DFT results

crystal; symmetry; case; functional; remark; result
CoCu2; P2/m, no. 10; (0 0 1)-oriented surface, 18.5 Å film; HSE06; -; calculated VBM–CBM gap 0.00 eV
Ti3Cu; P4/mmm, no. 123; Cu(Ti)^{0} defect (next to 4 Cu and 8 Ti), 32-atom cell; BEEF-vdW; doubtful: the average over energy may be far from the value at the Fermi level itself, and can even change the other way; near-Fermi-level density of states (DOS, window half-width ≈ 0.4 eV) 1.087 states/eV per atom